{"formula": "C₅H₇N₁₁O₆", "sg": "No. 2", "case": "pressurized to 1 GPa", "xc": "HSE06+D3(BJ)", "remark": "doubtful: the cell isn't fully relaxed", "average electron effective mass [m_e]": 4.51}
{"formula": "Si₄H₈N₂S₂", "sg": "No. 15", "case": "ε_biax = -3% in the (100) plane", "xc": "rVV10", "average electron effective mass [m_e]": 1.46}
{"formula": "Sr3Sc2O6", "sg": "I4/mmm", "case": "+2.25% shear strain between [100] and [001]", "xc": "EV93", "average electron effective mass [m_e]": 1.46}
{"formula": "MgAgInTe₃", "sg": "No. 8", "xc": "TASK", "average electron effective mass [m_e]": 0.20}
{"formula": "As₂S₂Se", "sg": "No. 166", "xc": "LDA", "average electron effective mass [m_e]": 0.17}
{"formula": "C9H10As2", "sg": "P21", "xc": "r²SCAN+D3(BJ)", "remark": "doubtful", "average electron effective mass [m_e]": 3.17}
{"formula": "ScSb₃Se₄Te₂", "case": "2D slab", "xc": "r2SCAN", "average electron effective mass [m_e]": 0.21}
{"formula": "MgPb₃Se₂Te₂", "sg": "No. 160", "case": "ε_biax = -3% in the (101̄0) plane", "xc": "r2SCAN", "average electron effective mass [m_e]": 0.24}
{"formula": "KCrTeO₆", "sg": "No. 149", "case": "pressurized to 5 GPa", "xc": "HSE06", "remark": "doubtful", "average electron effective mass [m_e]": 4.98}
{"formula": "RbTaP2O8", "sg": "C2/m", "case": "+1.5% uniaxial strain along [001], other dimensions held", "xc": "AM05", "remark": "doubtful", "average electron effective mass [m_e]": 1.07}
{"formula": "C₆H₆O₇", "sg": "No. 19", "case": "pressurized to 2 GPa", "xc": "r²SCAN+rVV10", "remark": "doubtful", "average electron effective mass [m_e]": 4.70}
{"formula": "PbMgS₂", "sg": "No. 156", "case": "pressurized to 4 GPa", "xc": "r2SCAN", "average electron effective mass [m_e]": 0.51}
{"formula": "CdPbCl₆", "sg": "No. 148", "xc": "optB86b-vdW", "average electron effective mass [m_e]": 0.51}
{"formula": "Rb₂AgAuH₆", "sg": "No. 139", "xc": "TASK", "average electron effective mass [m_e]": 0.69}
{"formula": "Rb₃TaTe₄", "sg": "No. 217", "xc": "r²SCAN+rVV10", "average electron effective mass [m_e]": 0.81}
{"formula": "K₂YAsO₄", "sg": "No. 10", "xc": "PBEsol", "remark": "doubtful", "average electron effective mass [m_e]": 0.54}
{"formula": "C₁₈H₁₀Cl₂O₂S₂", "sg": "No. 2", "xc": "LDA", "remark": "doubtful", "average electron effective mass [m_e]": 5.79}
{"formula": "MgCd₂ZnTe₄", "sg": "No. 160", "case": "ε_biax = -2.25% in the (0001) plane", "xc": "r2SCAN", "average electron effective mass [m_e]": 0.12}
{"formula": "MnGe₄Se₅", "sg": "No. 79", "xc": "HISS", "remark": "not the ground state", "average electron effective mass [m_e]": 0.25}
{"formula": "MgMnMo₂O₈", "sg": "No. 3", "case": "ε_biax = -0.5% in the (010) plane", "xc": "r2SCAN", "average electron effective mass [m_e]": 1.38}
{"formula": "LiSr₂AuO₄", "sg": "No. 123", "xc": "mBJ", "average electron effective mass [m_e]": 1.31}
{"formula": "C₆H₈Cl₄Hg₂N₂", "sg": "No. 2", "xc": "HSE06+D3(BJ)", "average electron effective mass [m_e]": 1.81}
{"formula": "CClN", "sg": "No. 160", "xc": "LDA", "average electron effective mass [m_e]": 1.23}
{"formula": "Pb₂ZrSnO₆", "sg": "No. 25", "case": "(001) biaxial strain, ε∥ = +2%, ε⊥ = 0", "xc": "r2SCAN", "average electron effective mass [m_e]": 0.37}